Calculated properties

Ru3CsO6 [P21/m], (0 0 1) slab by r2SCAN → work function φ 1.77 eV
ordered Ba0.5Ca0.5F2 [I41/amd] by r²SCAN+U → magnetization M 0.00 μB per atom
Ti5Ni3GeO15 [P21] by r²SCAN+U → magnetization M 0.00 μB per atom
AcP [Fm-3m] by r²SCAN+rVV10 → bulk modulus B 71 GPa